DFT results

DD-RSH-CAM predicts that Ir at the Zn position in Zn$_2$SnO$_4$ (zinc orthostannate) (P4$_1$22) (4a site, CN = 6 (O), d$_{avg}$ = 2.13 Å) (remark: a further charge may be stable) has a most positive stable charge state of 3 e and a lower end of the stable charge-state range of 0.00 e. PBE0-D3(BJ)//ωB97X-D3(BJ) predicts that the product complex of the gas-phase ligand exchange TaH(CH3O)4 + SiH4 → TaH2(CH3O)3 + SiH3OCH3 (singlet) (remark: not checked against measurements) has a relative enthalpy at 298 K (vs. separated reactants) of 11.6 kJ/mol. ωB97X-D3(BJ) predicts that the transition state of the gas-phase ligand exchange BCl2CH2CH3 + Zn(C2H5)2 → BCl(CH2CH3)2 + Zn(C2H5)Cl (singlet path) has an imaginary frequency ν‡ (absolute value) of 260 cm⁻¹, a Cl–Zn distance for the extra bond between the two reactants of 2.77 Å, a Mayer bond index of the additional Cl–Zn bond joining the two reactants of 0.15 and a Hirshfeld fragment charge (first reactant) of -0.03 e. ωB97X-D3(BJ) gives the saddle point of the gas-phase HfF$_4$ + CH$_3$CH(CH$_3$)OH → Hf(CH$_3$CH(CH$_3$)O)F$_3$ + HF protolysis step (S = 0 pathway) a length of the breaking Hf–F bond of 2.31 Å, a MBO(Hf–F) for the breaking bond of 0.33, a length of the breaking H–O bond of 1.39 Å, a MBO(H–O) for the breaking bond of 0.24, a bond-forming Hf···O distance of 2.03 Å and a Mayer bond order of the forming Hf-O bond of 0.76. r2SCAN+rVV10//rev-vdW-DF2 predicts that the reaction Cu(acac)2* + H* → Cu(acac)* + Hacac* on Al-terminated θ-CuAl2(001) precovered with 16.4 H per nm² (1.83 nm² cell, Hacac: acetylacetone (enol), acac: acetylacetonate) (remark: the same calculation in rev-vdW-DF2 missed its lab check on clean surfaces' barriers; the surface itself rearranges; the layer rearranges into a higher form than its reference, and a lower one may exist; may include a further rebuilding of the surface; the clean surface was searched harder than the layer; only an estimate, as no saddle converged; it binds differently on the clean surface; the clean surface's cell may differ in width; further bonds break past the saddle) has a ΔE$_a$,app (covered − clean), with gas-phase reference states of -0.19 eV. DD-PBE0 on HSE06 geometries predicts that Al on Ge's site next to F on O's site in α-quartz GeO2 (P3121) (charge -1, spin 1/2, about C1 symmetry, nucleus: O with 2 Ge at 1.72 to 1.79 Å, 1.79 Å from the atom with the most spin) (remark: this charge is never the stable one) has an isotropic ¹⁷O HFCC of -95.7 MHz, a ¹⁷O anisotropic hfi parameter (A∥ − a)/2 of -10.2 MHz, an oxygen-17 quadrupole coupling constant (QCC) of -7.93 MHz and a spin-up minus spin-down electron count in the atom's Voronoi cell of 0.066 electrons. r²SCAN gives WSi$_2$ (tungsten disilicide) (I4/mmm) (C11b, tension ∥ [111], all other σ$_{ij}$ = 0) a true tensile stress σ at ε = 1% of 5.16 GPa, a true tensile stress σ at ε = 2.5% of 12.3 GPa, a true tensile stress σ at ε = 5% of 22.3 GPa, a true tensile stress σ at ε = 7.5% of 29.8 GPa and a true tensile stress σ at ε = 10% of 35.4 GPa. r2SCAN ΔSCF on r2SCAN+rVV10 geometries gives a Cl atom (bonded to Mo, and to Hf of the surface; accepting an H bond from N) of intact adsorbed MoO2Cl2 on aminated (001) surface of monoclinic HfO$_2$ with 3.8 bridging NH$_2$ and 3.8 bridging OH groups per nm² (adsorbed at a surface density of 0.95 × 10¹⁴ per cm²) (remark: not checked against measurements; the surface is metastable, as it has a lower form) a Cl 2p3/2 core-electron binding energy shift (ΔCEBE) relative to Cl bound to Mo in an isolated MoO$_2$Cl$_2$ molecule of -3.76 eV, an initial-state contribution to the Cl 2p3/2 core-level shift relative to Cl bonded to Mo in gas-phase MoO$_2$Cl$_2$ of -2.48 eV and a screening contribution to the Cl 2p3/2 binding energy shift with respect to Cl bound to Mo in gaseous MoO$_2$Cl$_2$ of -1.28 eV. r2SCAN+rVV10//rev-vdW-DF2 predicts that H$_2$O* → OH* + H* on Ru(0001) precovered with 1.3 dmpd nm⁻² (1.59 nm² cell, dmpd: 2,4-dimethylpentadienyl) (remark: not checked against measurements) has a reaction energy at infinite separation of the adsorbed species of -0.49 eV. r²SCAN gives vacancy-mediated migration of Re in VN (vanadium nitride) (P$\bar{6}$m2) (replacing vanadium, with a vanadium-site vacancy as its partner) (remark: this method missed its lab check) an extrinsic diffusion activation energy (fixed vacancy concentration) of 2.71 eV. rev-vdW-DF2 predicts that the reaction RhCl(CO)* → RhCl* + CO* on Al/Rh-terminated RhAl(110) precovered with 4.0 Cl per nm² (1.01 nm² cell) (remark: this method puts whole depositions too far uphill; the layer rearranges into a higher form than its reference, and a lower one may exist) has a reaction energy at infinite separation of the adsorbed species of 0.63 eV. RPBE//rev-vdW-DF2 predicts that the surface reaction CCH$_2$NH$_2$_ads → CCHNH$_2$_ads + H_ads on CoSi$_2$(110), Co/Si termination has an activation energy from the adsorbed reactant of 0.90 eV. HSE06 on r2SCAN geometries predicts that an O atom (bonded to 1 In and 2 Ga; 2.88 Å from the defect) at an O vacancy holding two H (charge 0; as two H on metals; the missing O was bonded to 2 Ga and 1 Zn; nearest metals Ga at 1.7 Å, Zn at 2.6 Å, Ga at 2.6 Å, Ga at 3.1 Å and Ga at 3.1 Å) in amorphous In-Ga-Zn oxide (In:Ga:Zn = 1:2:1) (remark: such values missed their lab check; a learned potential made the glass; includes a lasting rearrangement of the glass) has a ¹⁷O quadrupolar coupling constant C_Q of 5.47 MHz. r2SCAN on HSE06 geometries gives Li at the Ga position paired with Hf at the Ga position in beta-gallium oxide (charge +1, spin 1, on the Ga site with 4 O at a mean 1.84 Å and the Ga site with 6 O at a mean 2.00 Å, about C1 symmetry, nucleus: Ga with 6 O at 1.93 to 2.06 Å, 2.01 Å from the atom with the most spin) (remark: the isotropic part lacks core polarization; in a test radical the isotropic part was over 25% off the all-electron value) a Fermi contact term for ⁶⁹Ga of -34.8 MHz and an axial hyperfine coupling constant b of ⁶⁹Ga (with A∥ = a + 2b) of -0.58 MHz. HISS gives the Si self-interstitial in Si (silicon) (M$_{tot}$ = 0 μ_B at q = 0, M$_{tot}$ = 1 μ_B at q = -1) (remark: such values missed their lab check) a Franck-Condon photoionization energy for electron release from charge -1 of 0.13 eV and a vertical PL energy, valence band hole captured by the defect at q = -1 of 1.29 eV. r2SCAN on r2SCAN+rVV10 geometries predicts that an O atom (bonded to C; O-C 1.14 Å; one of 4 alike) of intact adsorbed dicobalt hexacarbonyl tert-butylacetylene on Ir(111), with a quarter layer of O in fcc hollows (2×2) (coverage 0.98 per nm²) (remark: at best metastable, as a reacted form is lower; a charge-transfer final state, so the main line may lie higher) has a Q$_{Bader}$ of O (final state, incl. core-hole charge) of -0.71 e and an adsorbate Bader electron gain in the core-hole state (overstates charge transfer) of 0.87.